DFT results

BiSbSeTe2 [C2/m] | PBEsol+D3(BJ) (remark: doubtful: the gap is so narrow that the bands may be crossed or inverted) | calculated minimum direct band gap 0.080 eV
In2GaAsSb2 [P-4m2, No. 115], 6 GPa | HISS | calculated minimum direct band gap 1.008 eV
AlInSi2S6 [Cm, No. 8], +2.4% [100] uniaxial strain, lateral dimensions fixed | rVV10 | calculated minimum direct band gap 1.591 eV
YHfNO2 [I2_12_12_1, No. 24] | PBEsol | calculated minimum direct band gap 2.874 eV